Within HSE06, Si substituting for P in a sheet of RhPCl2 (1 in 9) (remark: doubtful: the cell's symmetry or starting geometry may have kept it from a lower structure) is found to have an electron affinity (EA) of 6.58 eV.

A two-dimensional structure of PtSSe (space group P-3m1) (1 layer thick) was studied in r2SCAN+D3(BJ) (remark: doubtful), where its electron affinity (EA) equals 4.12 eV.

A two-dimensional structure of HfSe6Sn2 (space group R-3) (1 layer thick) was studied in rVV10, where its electron affinity (EA) equals 5.96 eV.

Within HSE06, the (101) surface of InGa2Te4 (space group I-42m) (10.9 Å film) is found to have an electron affinity (EA) of 4.68 eV.

Within HISS, a Cl3CuRb(1 0 0) slab (space group I4/mmm) (13.6 Å thick film) is found to have an electron affinity (EA) of 6.50 eV.

Within optB88-vdW, a CaCl2I2Rb2(1 0 0) slab (space group I4/mmm) (10.6 Å thick film) is found to have an electron affinity (EA) of 1.60 eV.

Within PBEsol, a CaO2Zn(0 0 1) slab (space group Pnma) (16.0 Å thick film) is found to have an electron affinity (EA) of 4.62 eV.

Within PBEsol, the (100) surface of RbK2I3 (space group Immm) (10.0 Å film) is found to have an electron affinity (EA) of 1.86 eV.